First-principles data

[r2SCAN+U and HSE06] WVSr2O6 (C2/m): static εr = 23.7